Relaxed structures from a DFT study of the reaction SiHCl3* → SiHCl2* + Cl* on Si-terminated C54-TiSi2(111) precovered with 4.4 CH3CH(CH3)O per nm²

They can include metastable forms and reference structures, such as a clean host or a free molecule. Learned potentials proposed many of the starting structures, and made any amorphous part.

A slab (C18H42O6Si48Ti24), relaxed in rev-vdW-DF2 with the first 30 atoms held:
138
Lattice="11.8869 0 0 -3.2621 11.4608 0 0 0 27.5" pbc="T T F"
Si 0.07 2.651 6
Si 6.014 2.651 6
Si 2.945 6.471 6
Si 8.889 6.471 6
Si -0.123 10.292 6
Si 5.82 10.292 6
Si 3.042 1.896 6.934
Si 8.986 1.896 6.934
Si -0.026 5.716 6.934
Si 5.917 5.716 6.934
Si 2.849 9.536 6.934
Si 8.792 9.536 6.934
Ti 5.072 0.384 7.256
Ti 11.016 0.384 7.256
Ti 2.004 4.204 7.256
Ti 7.947 4.204 7.256
Ti -1.065 8.024 7.256
Ti 4.879 8.024 7.256
Ti -0.968 3.448 8.19
Ti 4.975 3.448 8.19
Ti 1.907 7.269 8.19
Ti 7.85 7.269 8.19
Ti -1.162 11.089 8.19
Ti 4.782 11.089 8.19
Si 1.062 1.936 8.512
Si 7.005 1.936 8.512
Si 3.937 5.757 8.512
Si 9.88 5.757 8.512
Si 0.868 9.577 8.512
Si 6.812 9.577 8.512
Si 3.985 1.19 9.439
Si 9.928 1.19 9.439
Si 0.912 5.019 9.448
Si 6.856 5.019 9.448
Si -2.125 8.854 9.442
Si 3.818 8.854 9.442
Si 2.919 3.447 9.718
Si 8.862 3.447 9.718
Si -0.147 7.277 9.693
Si 5.796 7.276 9.693
Si 2.719 11.088 9.735
Si 8.663 11.088 9.735
Si 2.804 6.477 10.527
Si 8.747 6.477 10.527
Si -0.055 2.725 10.556
Si 5.889 2.725 10.556
Si -0.199 10.345 10.701
Si 5.744 10.345 10.7
Ti 1.967 1.196 11.063
Ti 7.91 1.196 11.062
Ti -1.112 5 11.081
Ti 4.831 4.999 11.082
Ti 1.812 8.778 11.078
Ti 7.755 8.778 11.078
Ti 1.917 4.22 11.939
Ti 7.861 4.22 11.939
Ti -1.149 8.06 11.864
Ti 4.795 8.059 11.864
Ti 4.944 0.329 11.989
Ti 10.887 0.329 11.989
Si 3.966 2.721 12.175
Si 9.909 2.721 12.175
Si 0.786 6.506 12.181
Si 6.729 6.505 12.181
Si -2.187 10.331 12.176
Si 3.757 10.331 12.175
Si 0.385 2.292 12.874
Si 6.329 2.291 12.875
Si 3.13 6.468 12.875
Si 9.073 6.468 12.876
Si 0.014 9.451 13.573
Si 5.959 9.451 13.571
O 0.771 10.981 13.8
O 6.712 10.984 13.799
O 1.178 3.453 13.889
O 7.124 3.45 13.891
H 4.408 1.3 14.684
H 10.344 1.302 14.683
H 0.438 5.201 14.689
H 6.388 5.2 14.691
H 1.988 0.877 14.918
H 7.926 0.872 14.921
C 10.012 0.32 15.049
H -0.649 7.034 15.015
H 5.297 7.034 15.014
C 4.072 0.319 15.05
C 0.797 4.226 15.067
C 6.744 4.224 15.069
H 4.742 3.41 15.2
H 10.684 3.407 15.202
O 0.043 8.984 15.176
O 5.991 8.984 15.174
H 2.828 4.934 15.31
H 8.778 4.924 15.312
H 3.321 8.513 15.291
H 9.26 8.512 15.295
H 2.794 11.049 15.462
H 8.736 11.056 15.456
C 2.697 0.485 15.662
C 8.637 0.481 15.664
C -0.313 3.535 15.835
C 5.631 3.536 15.835
C -0.61 7.849 15.766
C 5.337 7.849 15.765
C 2.056 4.411 15.895
C 8.003 4.406 15.898
C 1.851 11.218 15.999
C 7.795 11.222 15.996
H -0.943 11 16.068
H 5.001 10.995 16.07
H 0.022 2.55 16.197
H 5.962 2.551 16.198
H 2.451 3.431 16.202
H 8.393 3.426 16.209
C -2.032 8.206 16.169
C 3.915 8.208 16.165
H 1.518 10.272 16.439
H 7.467 10.274 16.437
H 2.765 1.211 16.488
H 8.705 1.207 16.49
H 1.252 7.19 16.649
H 7.196 7.187 16.65
H 3.428 7.332 16.62
H 9.37 7.328 16.623
H -0.597 4.145 16.706
H 5.346 4.147 16.704
H 5.3 0.482 16.808
H 11.244 0.485 16.805
H 1.839 4.999 16.798
H 7.787 4.999 16.798
H -2.034 9.022 16.91
H 3.913 9.025 16.905
C 0.225 7.419 16.961
C 6.171 7.419 16.961
H -0.211 6.526 17.436
H 5.731 6.529 17.438
H 0.262 8.225 17.711
H 6.209 8.228 17.708
